DFT results

Task: estimate the vdW-DF-cx result for the (100) surface plane of Cr₅NiS₈ in P1̄ (10.1 Å thin film) (remark: not the ground state).
Answer: net moment 0.46 μB per atom

Q: What does HISS give for MnAu8Cu2 in C2/m?
A: The calculated band gap is 0.00 eV.

Task: estimate the SevenNet-l3i5+D3(BJ) (machine-learned potential) result for the (010) surface plane of Ca₂CdSb₂ in Pnma (9.2 Å thin film).
Answer: surface energy 0.89 J/m²

Q: What does DFT-HSE06 give for a (010) film of HfCo₆Zn₅ (t_film ≈ 12 Å, surface ∥ parent {110}_cubic, outermost Zn → In) (remark: doubtful)?
A: The net moment is 0.68 μB per atom.

Task: estimate the SevenNet-0 (machine-learned potential) result for the (100) surface plane of ZrPt₈ in I4/mmm (8.4 Å thin film).
Answer: surface energy 1.51 J/m²

Q: What does r2SCAN+D3(BJ) give for Zr₃S₅Te in R3?
A: The hole mass (harmonic mean over directions) is 0.456 m_e.

Q: What does HSEsol give for the (100) surface plane of CaCo₂Si₂ in I4/mmm (7.7 Å thin film)?
A: The density of states within about 0.2 eV of the Fermi level is 0.402 states/eV per atom.

Task: estimate the DFT-r2SCAN result for neutral Ca_Pt (4-fold site) in Ca₂Pt₃CuAl₄ in P4̄m2 (30-atom simulation cell).
Answer: mean outward shift of the defect site's first shell of neighbours 0.313 Å and largest shift of a host atom 0.359 Å